compound	space group	system	functional	result
CuInSiS4	I-4, #82	-	HSE06	calculated band gap Eg 2.81 eV
ThNI	R-3m, #166	-	r2SCAN+D4	modulus of elasticity in shear 20 GPa; Young's modulus 51 GPa
Y3Sn6N11	P4bm, #100	-	r2SCAN+rVV10	formation enthalpy -0.30 eV/atom
Mn3N	P6_322, #182	-	optB86b-vdW	theoretical density 7.48 g cm⁻³; energy above the convex hull of competing phases 57 meV atom⁻¹; density of states at the Fermi level 1.03 per eV per atom
HgCdTe2	P-4m2, #115	neutral Hg vacancy defect	r2SCAN+rVV10	net magnetic moment of the vacancy supercell relative to the pristine supercell 0.00 μ_B
ZrSe2	R-3m	-	r2SCAN+rVV10	mean atomic volume 28.2 Å³/atom
ScTaGe	P4/nmm	-	r2SCAN+rVV10	theoretical density 8.80 g cm⁻³; energy above the convex hull of competing phases -2 meV atom⁻¹; crystal binding energy relative to isolated atoms 6.19 eV/atom; density of states at the Fermi level 0.45 per eV per atom
Ba2PdO4	Pbam	-	r2SCAN	formation enthalpy -1.83 eV/atom